Calculated properties

diffusion of the B interstitial or interstitialcy along the Σ19 (331)[1-10] symmetric tilt grain boundary in diamond-cubic Si, with charge 0
functional: DD-PBE0
remark: not checked against measurements; its electronic state is unsure
segregation energy with respect to the identical defect in bulk silicon (negative = favourable): -0.93 eV